| Compound | Symmetry | Method | Result |
|---|---|---|---|
| Ti<sub>2</sub>Sb | I4/mmm, #139 | r²SCAN | DOS(E<sub>F</sub>) (with SOC) 0.74 per eV per atom |
| Y<sub>5</sub>Ir<sub>3</sub> | P4/ncc, #130 | r²SCAN | DOS(E<sub>F</sub>) (with SOC) 0.60 per eV per atom; atomization energy per atom with SOC 5.76 eV per atom |
| NdAuSb | P6<sub>3</sub>/mmc, #194 | r²SCAN | DOS(E<sub>F</sub>) (with SOC) 0.04 per eV per atom |
| Zr<sub>4</sub>SnC<sub>2</sub>S | P-6m2, #187 | r²SCAN | DOS(E<sub>F</sub>) (with SOC) 0.37 per eV per atom |